DFT results

We ran r2SCAN+rVV10 on a surface Ir atom (bonded to 9 Ir, and to O of the adsorbate; 0.1 Å above the adsorbate-free surface's top heavy atom; one of 2 alike) beside the adsorbed product of the step OMe* → H2C=O* + H* (earlier: OMe is adsorbed alone) on pristine Ir(111) (coverage = 0.98/nm2) (remark: the product may have lower forms) and found that its shortest bond length Ir-Ir is 2.67 Å, its longest bond length Ir-Ir is 2.78 Å and its bond length Ir-O (to the adsorbate) is 2.16 Å.